Task: estimate the one-shot HSE06 on r²SCAN+rVV10 orbitals and geometries result for a free-standing (101) film of 12 cation layers cut from polar orthorhombic (Pca21) Hf0.5Zr0.5O2 (polar axis c, Hf and Zr in alternate planes, 1×2 cell, with 1 × (O²⁻ added on the positive face and O²⁻ taken off on the negative face) per 74 Å² cell) (remark: not checked against measurements; the k-mesh can miss a band edge).
Answer: electron affinity (polarization's positive face) 2.32 eV

Task: estimate the one-shot HSE06 on r²SCAN+rVV10 orbitals and geometries result for a free-standing HfO2 slab (parent phase: polar orthorhombic Pca21, orientation: (001), cation layers: 6) (polar axis c, 1×2 cell, with 1 × (F⁻ added on the positive face and O replaced by F on the negative face) per 52 Å² cell) (remark: not checked against measurements; the k-mesh can miss a band edge).
Answer: electron affinity (from the bulk band edge, polarization's negative face) 2.45 eV

Task: estimate the one-shot HSE06 on r²SCAN+rVV10 orbitals and geometries result for a free-standing (101) slab of tetragonal (P42/nmc) ZrO2 with 6 cation layers (indexed on a 3.6 × 3.6 × 5.2 Å cell, with 2 H2O taken up on each face per 45 Å² cell) (remark: not checked against measurements; sensitive to the arrangement of H; the k-mesh can miss a band edge).
Answer: electron affinity (from the bulk band edge, mean of both faces) 1.90 eV

Task: estimate the r²SCAN+rVV10 result for an m-HfO2 (-111) slab in vacuum (P21/c, 6 cation layers) (bare, doped with 2 Dy for Hf and 1 O vacancy per 44 Å² cell, dopants in the second cation layer) (remark: not checked against measurements; includes a move of the O vacancy to the surface; the k-mesh can miss a band edge; 4f levels left out).
Answer: electron affinity (face near the dopants) 2.14 eV and theoretical band gap (counting any surface states) 4.30 eV